[r2SCAN+rVV10 with HSE06 band edges] cubic TiPtGe(110)/cubic germanium(110) interface: valence offset (film less substrate) = 0.0516 eV, conduction offset (film less substrate) = 0.885 eV
[r2SCAN+rVV10 with HSE06 band edges] cubic copper niobium selenide (100)/tetragonal CZTSe(001) interface: valence offset (film less substrate) = -1.22 eV, conduction offset (film less substrate) = 0.165 eV
[r2SCAN+rVV10 with HSE06 band edges] tetragonal tribarium silicate (112)/orthorhombic scandium(III) sulfide (001) interface: valence offset (film less substrate) = -1.44 eV, conduction offset (film less substrate) = 1.56 eV
[r2SCAN+rVV10 with HSE06 band edges] Fm-3m RbBr(110) on I-42d CuGaTe2(110): valence offset (film less substrate) = -3.35 eV, conduction offset (film less substrate) = 0.811 eV
[r2SCAN+rVV10 with HSE06 band edges] orthorhombic barium iodide (001)/hexagonal molybdenum ditelluride (0001) interface: valence offset (film less substrate) = -0.583 eV, conduction offset (film less substrate) = 2.11 eV
[r2SCAN+rVV10 with HSE06 band edges] hexagonal molybdenum disulfide (0001)/trigonal lanthanum oxysulfide (0001) interface: valence offset (film less substrate) = 0.231 eV, conduction offset (film less substrate) = -2.41 eV
[r2SCAN+rVV10 with HSE06 band edges] titanium dioxide (112) [I41/amd]/tetragonal CZTS(001) interface, lattice match 3: valence offset (film less substrate) = -2.69 eV, conduction offset (film less substrate) = -0.431 eV; vs measured: the interface of TiO2 with Cu2ZnSnS4: valence band offset = 2.1 eV (Cu2ZnSnS4's edge is the higher, film, UPS and XPS)
[r2SCAN+rVV10 with HSE06 band edges] Cccm SrGa2Te4(010) on Imma Ca3GeO(110): valence offset (film less substrate) = -1.15 eV, conduction offset (film less substrate) = -0.917 eV
[r2SCAN+rVV10 with HSE06 band edges] Pm-3m SrTiO3(100) on Pnma ThS2(100): valence offset (film less substrate) = -1.86 eV, conduction offset (film less substrate) = -0.176 eV
[r2SCAN+rVV10 with HSE06 band edges] monoclinic barium bismuthate (111)/rhombohedral RbErS2(10-14) interface (remark: 4f levels left out): valence offset (film less substrate) = -0.0393 eV, conduction offset (film less substrate) = -2.61 eV
[r2SCAN+rVV10 with HSE06 band edges] Fm-3m RbCl(100) on P21/c Ag2SiS3(001): valence offset (film less substrate) = -1.65 eV, conduction offset (film less substrate) = 2.14 eV
[r2SCAN+rVV10 with HSE06 band edges] cubic cadmium sulfide (111)A/cubic gallium arsenide (111)B interface, lattice match 3: valence offset (film less substrate) = -1.82 eV, conduction offset (film less substrate) = -1.01 eV
[r2SCAN+rVV10 with HSE06 band edges] trigonal gallium phosphate (0001)/rhombohedral yttrium oxyfluoride (0001) interface: valence offset (film less substrate) = -1.82 eV, conduction offset (film less substrate) = -1.77 eV
[r2SCAN+rVV10 with HSE06 band edges] cubic zinc selenide (110)/cubic gallium arsenide (110) interface: valence offset (film less substrate) = -1.01 eV, conduction offset (film less substrate) = 0.0216 eV; vs measured: the interface of GaAs with ZnSe: valence band offset = 0.95 eV (GaAs's edge is the higher), conduction band offset = 0.059 eV (in size, 298 K, transverse acoustoelectric voltage spectroscopy)
[r2SCAN+rVV10 with HSE06 band edges] trigonal SrMg2Bi2(0001)/tetragonal cadmium silicon arsenide (110) interface: valence offset (film less substrate) = 0.742 eV, conduction offset (film less substrate) = -0.147 eV
[r2SCAN+rVV10 with HSE06 band edges] rhombohedral alumina(0001)/cubic aluminum arsenide (110) interface, lattice match 2: valence offset (film less substrate) = -2.23 eV, conduction offset (film less substrate) = 3.99 eV
[r2SCAN+rVV10 with HSE06 band edges] orthorhombic neodymium gallate (100)/tetragonal copper gallium diselenide (110) interface, lattice match 2 (remark: 4f levels left out): valence offset (film less substrate) = -3.43 eV, conduction offset (film less substrate) = 0.881 eV
[r2SCAN+rVV10 with HSE06 band edges] cubic beryllium sulfide (111)A/rhombohedral chromium triiodide (0001) interface, lattice match 2: valence offset (film less substrate) = -0.131 eV, conduction offset (film less substrate) = 2.47 eV
[r2SCAN+rVV10 with HSE06 band edges] cubic potassium magnesium hydride (110)/tetragonal copper indium sulfide (101) interface, lattice match 2: valence offset (film less substrate) = -1.30 eV, conduction offset (film less substrate) = 1.13 eV
[r2SCAN+rVV10 with HSE06 band edges] cubic strontium titanate (100)/tetragonal zinc tin phosphide (110) interface, lattice match 4: valence offset (film less substrate) = -1.09 eV, conduction offset (film less substrate) = 0.529 eV
[r2SCAN+rVV10 with HSE06 band edges] cubic germanium(110)/orthorhombic Pb2OClF(010) interface, lattice match 2: valence offset (film less substrate) = 2.33 eV, conduction offset (film less substrate) = -0.333 eV
[r2SCAN+rVV10 with HSE06 band edges] R-3m CaCN2(01-12) on Ibam SiSe2(110): valence offset (film less substrate) = 0.768 eV, conduction offset (film less substrate) = 2.97 eV
[r2SCAN+rVV10 with HSE06 band edges] silicon carbide (110) [F-43m]/cubic zinc gallate (110) interface: valence offset (film less substrate) = 3.07 eV, conduction offset (film less substrate) = 0.873 eV
[r2SCAN+rVV10 with HSE06 band edges] rhombohedral sodium yttrium sulfide (10-14)/orthorhombic K2PtS2(011) interface: valence offset (film less substrate) = -1.24 eV, conduction offset (film less substrate) = -0.463 eV